First-principles data

Formula & Symmetry & Case & Functional & Remark & Result \\
\hline
gaseous HfCl4(AsH3) & - & name: (arsine)tetrachlorohafnium & ωB97M-V//ωB97X-D3(BJ) & - & ΔE_relax (cation, neutral geometry → cation geometry) -0.89 eV; E(anion, optimized) − E(anion, neutral geometry) -0.44 eV \\
calcium- and zirconium-codoped wurtzite AlN, with 16.7% and 16.7% of cation sites occupied, respectively & - & (0001) film at 0% biaxial strain, one quasi-random Al32Ca8Zr8N48 cell, single domain & DFT (r2SCAN) & the same calculation in r2SCAN+rVV10 missed its lab check & clamped-film piezoelectric coefficient d33,f along the film normal 7.58 pm/V \\
β-Si3N4(0001) with 6.0 NH2 and 6.0 NH per nm² & - & etch step (*N)2(*NH)Si(SH) + HF(g) + H2O(g) → (*N)2(*NH)SiF + H2O(g) + H2S(g) (HF replacing SH, with H2O as the proton's relay), 1.50 nm² cell & rev-vdW-DF2//r2SCAN+rVV10 & r2SCAN+rVV10 missed its lab check on barriers; a barrierless path may exist; a higher saddle may lie on the way; a lower adsorbed state, with the proton already passed, may exist & E(TS) − E(adsorbed reactants) 1.62 eV \\
Pd & Fm-3m & in shear on (111) along [1-10], other stresses relaxed & DFT (r2SCAN) & a lower, probably false magnetic state was set aside & shear stress based on instantaneous area at a shear strain γ of 14% 1.92 GPa; shear stress based on instantaneous area at a shear strain γ of 15.8% 2.12 GPa; shear stress based on instantaneous area at a shear strain γ of 16.6% 2.16 GPa; shear stress based on instantaneous area at a shear strain γ of 17.5% 2.17 GPa; shear stress based on instantaneous area at a shear strain γ of 19.2% 2.11 GPa; shear stress based on instantaneous area at a shear strain γ of 21% 1.84 GPa \\